First-principles data

Compound	Symmetry	Functional	Remark	Energy of formation [eV per atom]
Cu2Ga	P-3m1	r²SCAN+SOC	-	-0.08
Ba2CaNbSe6	C2/m	MACE-MPA-0 (machine-learned potential)	doubtful: it relaxed to a cell whose proportions differ from the given one's by over 8%	-1.37
GaMgS4Sc	Imma	DFT-PBEsol	-	-1.36
AlGaO12W2Y2	P-3	mBEEF	doubtful: it includes the strain energy of another functional's geometry	-2.77
AlGeTe2	R-3m	MACE-MPA-0 (machine-learned potential)	-	-0.17
B2H2O3Sn	P31m	rVV10	-	-1.49
CsI6LaLiNa	R3	PBEsol+D3	-	-1.84
CoIn3Ni2	Cmmm	MACE-MPA-0 (machine-learned potential)	-	-0.08